Simulation summary

| formula | symmetry | theory | result |
|---|---|---|---|
| Sc3InS6 | R3 | G0W0 with spin-orbit coupling | calculated band gap 2.74 eV |
| BaRh2Zn3 | P6/mmm | DFT (r2SCAN) | net magnetic moment 0.00 μB/atom |
| MgZr3Zn4 | I4/mmm | DFT (r2SCAN) | volume 17.9 Å³/atom |
| Zr5GaSb3(10-10) | P6_3/mcm | DFT (r2SCAN) | surface energy 1.21 J/m2 |
| MnNi2 | I4_1/amd | r2SCAN+DMFT at 600 K with a fixed double counting, paramagnetic, with an assumed rate for phonons | resistivity at 600 K by DMFT 101 μΩ cm; paramagnet's Seebeck coefficient at 600 K by DMFT 22 μV/K |
| ScTiN2 | R-3m | DFT (r2SCAN) | phonon-limited resistivity at 300 K along the best direction in r2SCAN, with any correction for spin-orbit coupling 14.61 μΩ cm |
| Zn4BeS5 | I-4m2 | DFT (r2SCAN) | volume 18.5 Å³/atom |
| alpha-quartz-type aluminium orthophosphate | - | DFT (r2SCAN) | net magnetic moment 0.00 μB/atom |